Simulation summary

hybrid DFT (HSE06) run on Nb₂MoNi (P4/mmm) finished: calculated electronic band gap = 0.00 eV
mBEEF run on Ba₂PdSe (R3̄m) (remark: doubtful) finished: m_h* (harmonic average over directions) = 0.526 m_e
DFT (r2SCAN) run on Au2Ga5 (C2/c), (001) surface, 7.4 Å film finished: surface energy γ = 0.51 J m-2
DFT-PBEsol run on Zr3Pd2In (P4/mmm), neutral Pd vacancy, 24-atom cell finished: density of states within about 0.4 eV of the Fermi energy = 0.956 states/eV per atom